formula, space group, case, functional, effective volume of one added oxygen atom [Å^3], difference in total cell magnetic moment (with minus without one interstitial O atom) [Bohr magnetons]
HfZr2N4, Cmcm, interstitial O, DFT (r2SCAN), 24.1, 0.00
skutterudite cobalt triphosphide, -, interstitial O, DFT (r2SCAN), 9.5, 0.00